Computed values

Crystal; Space group; Case; Method; Mean in-plane stress σ_∥ (positive = tensile) [GPa]
alpha-Si3N4; P31c; +1% biaxial strain in the (0001) plane, other dimensions held; GGA-PBE; 5.209
LuTiO3Cl; C2/m; +1.6% biaxial strain in the (010) plane, other dimensions held; GGA-PBE; 3.008
GeHf₂O₆; No. 5; +3.6% biaxial strain in (100), no Poisson relaxation; GGA-PBE; 2.808
ordered Mg₀.₅Zn₀.₅HfO₃; No. 146; biaxial ε_∥ = -2.4%, (0001) plane; r²SCAN; -10.15